MnSb2N4H8S4 in C2/c by r2SCAN+rVV10 → bulk/shear modulus ratio 1.89, P-wave velocity V<sub>P</sub> 3.97 km/s, sound velocity v<sub>T</sub> (shear mode) 2.21 km/s, average sound velocity 2.46 km/s, Debye characteristic temperature 311 K, minimum lattice thermal conductivity 0.84 W m⁻¹ K⁻¹
rhombohedral Bi<sub>2</sub>MgSe<sub>4</sub> in R-3m, rhombohedral by r2SCAN shifted to the HSE06 gap with spin–orbit coupling → calculated offset of the absorption onset above the band gap 0.21 eV, direct optical absorption onset E<sub>onset</sub> at 10 μm⁻¹ 1.54 eV, coefficient of direct absorption for 589 nm light 19 per μm, η<sub>max</sub> of an ideal 0.5 μm thick solar cell (direct transitions only) 14.5 %
tetragonal CsLiTe<sub>2</sub> in I-42d, tetragonal by r2SCAN+rVV10 → main component V<sub>zz</sub> of the EFG tensor at Cs 0.44 ×10²¹ V/m², cesium electric field gradient (EFG) asymmetry parameter 0.00, size of the Cs NMR quadrupolar coupling C<sub>Q</sub> 0.037 MHz, position of the highest-frequency peak in the cesium NQR spectrum 0.008 MHz, main component V<sub>zz</sub> of the EFG tensor at Li -0.07 ×10²¹ V/m², lithium electric field gradient (EFG) asymmetry parameter 0.00
orthorhombic KPbCr<sub>2</sub>F<sub>9</sub> in Pnma, orthorhombic by r2SCAN+U → calculated density 4.68 g/cm³
triclinic RhGeF<sub>6</sub> in P-1, triclinic by r2SCAN shifted to the HSE06 gap → direct optical absorption onset E<sub>onset</sub> at 1 μm⁻¹ 3.38 eV, calculated offset of the absorption onset above the band gap 0.12 eV, direct optical absorption onset E<sub>onset</sub> at 10 μm⁻¹ 6.98 eV, coefficient of direct absorption for 589 nm light 0.00 per μm, η<sub>max</sub> of an ideal 0.5 μm thick solar cell (direct transitions only) 1.7 %
BaCa3Se4 in P4/mmm by HSE06 → calculated smallest direct band-gap energy E<sub>g</sub>,dir 2.80 eV, calculated band gap with SOC 2.63 eV, calculated E<sub>g</sub>^dir (with SOC) 2.63 eV
cubic LiLuIn<sub>2</sub>F<sub>6</sub> in Fm-3m, cubic by r2SCAN → Li–F nearest-neighbor distance 2.09 Å, Lu–F nearest-neighbor distance 2.14 Å, In–F nearest-neighbor distance 2.99 Å
PdPt3Zn in P21/m by r2SCAN → Pd 4d partial density of states at the Fermi level per eV per Pd atom 1.01, Pt 5d partial density of states at the Fermi level per eV per Pt atom 1.40, Zn 3d partial density of states at the Fermi level per eV per Zn atom 0.010
triclinic CsIrHF<sub>6</sub> in P1, triclinic by r2SCAN → cesium 5p occupation number per atom 6.0, centre of gravity of the occupied Cs 5p states with respect to the top of the valence band -6.43 eV, iridium 5d occupation number per atom 6.5, centre of gravity of the occupied Ir 5d states with respect to the top of the valence band -3.27 eV, hydrogen 1s occupation number per atom 0.3, centre of gravity of the occupied H 1s states with respect to the top of the valence band -9.54 eV
rhombohedral Ba<sub>2</sub>Ni(BO<sub>3</sub>)<sub>2</sub> in R-3m, rhombohedral by r2SCAN+U → B–O nearest-neighbor distance 1.39 Å, Ni–O nearest-neighbor distance 2.12 Å, Ba–O nearest-neighbor distance 2.73 Å
MnFe2F8 in I-42m by r2SCAN+U → main component V<sub>zz</sub> of the EFG tensor at Mn 3.46 ×10²¹ V/m², manganese electric field gradient (EFG) asymmetry parameter 0.00, size of the Mn NMR quadrupolar coupling C<sub>Q</sub> 27.6 MHz, position of the highest-frequency peak in the manganese NQR spectrum 8.29 MHz, main component V<sub>zz</sub> of the EFG tensor at Fe -2.87 ×10²¹ V/m², iron electric field gradient (EFG) asymmetry parameter 0.39
triclinic C<sub>16</sub>H<sub>14</sub>F<sub>6</sub>N<sub>4</sub>O<sub>6</sub>S<sub>2</sub>Te<sub>2</sub> in P-1, triclinic by r2SCAN+rVV10 → sulfur 3p occupation number per atom 1.4, centre of gravity of the occupied S 3p states with respect to the top of the valence band -6.31 eV, fluorine 2p occupation number per atom 5.1, centre of gravity of the occupied F 2p states with respect to the top of the valence band -6.13 eV